Calculated properties

| compound | method | remark | result |
|---|---|---|---|
| Ge₂ON₂(110) contacted by Y₃Ge₄(001), fit 2 | r2SCAN+rVV10 with HSE06 band edges | this method failed a lab check: a barrier's change between two metals on one substrate | Schottky barrier height for electrons 1.32 eV; Schottky barrier height for holes 3.13 eV |
| TiSi₂(111) [Fddd]/hexagonal NbN(101̄1) interface | r2SCAN+rVV10 | - | W_sep 3.08 J/m^2; minimum interfacial distance 1.90 Å; contact potential difference Φ(TiSi₂) − Φ(NbN) 0.945 eV |
| hexagonal C(0001)/HfIr₃(111) interface | r2SCAN+rVV10 | - | W_sep 0.599 J/m^2; minimum interfacial distance 2.24 Å; contact potential difference Φ(C) − Φ(HfIr₃) -0.824 eV |
| Fm-3m CaSe(100) on Fm-3m PbS(100) | r2SCAN+rVV10 | - | W_sep 0.950 J/m^2; minimum interfacial distance 2.85 Å; interface dipole -0.343 eV |
| amorphous ZrO₂–AlTc interface | r²SCAN | a learned potential made the glass | separated-electrode WF 4.17 eV; unrelaxed work of adhesion 2.58 J/m^2 |
| P6/mmm LaCu2(10-10) on Pbam PbZrO3(100) | r2SCAN+rVV10 | - | minimum interfacial distance 2.33 Å; interface dipole 0.287 eV |
| I-42m Ag2ZnSnS4(001) on P4/nmm WO3(001) | r2SCAN+rVV10 | - | W_sep 0.350 J/m^2; minimum interfacial distance 2.29 Å; interface dipole -1.33 eV |
| Pnma LaAsTe(001) on Fd-3m Ge(100) | r2SCAN+rVV10 with HSE06 band edges | - | ΔEv (LaAsTe relative to Ge) -0.496 eV; ΔEc (LaAsTe relative to Ge) -0.712 eV |
| CuAu₃(100)/LaCuO₂(011̄2) interface | r2SCAN+rVV10 | - | minimum interfacial distance 1.94 Å; interface dipole 1.77 eV |
| AuZn(110)/As₂Se₃(010) interface | r2SCAN+rVV10 | - | minimum interfacial distance 2.71 Å; interface dipole 0.195 eV |
| AlSb(110)/SrY₂O₄(001) interface | r2SCAN+rVV10 | - | W_sep 0.899 J/m^2; minimum interfacial distance 1.77 Å; interface dipole 1.60 eV |
| Na₃OCl(110)/AlSb(110) heterojunction | r2SCAN+rVV10 with HSE06 band edges | - | ΔEv (Na₃OCl relative to AlSb) -3.40 eV; ΔEc (Na₃OCl relative to AlSb) -1.29 eV |
| amorphous HfO₂–FeGa interface | r²SCAN | a learned potential made the glass | separated-electrode WF 4.45 eV; unrelaxed work of adhesion 0.935 J/m^2 |
| Xe(111)/Mg₂Si(111) heterojunction | r2SCAN+rVV10 with HSE06 band edges | - | ΔEv (Xe relative to Mg₂Si) -5.33 eV; ΔEc (Xe relative to Mg₂Si) 1.11 eV |
| amorphous Al0.8Si0.2O1.37N0.15 on GaN | r2SCAN with hybrid band edges | a learned potential made the glass; this method failed a lab check: barrier for electrons | conduction-band offset ΔEc (Al₀.₈Si₀.₂O₁.₃₇N₀.₁₅ minus GaN) 2.95 eV |
| LaLuO₃(001)/LaYO₃(001) heterojunction, fit 3 | r2SCAN+rVV10 with HSE06 band edges | - | ΔEv (LaLuO₃ relative to LaYO₃) 0.000223 eV; ΔEc (LaLuO₃ relative to LaYO₃) 0.200 eV |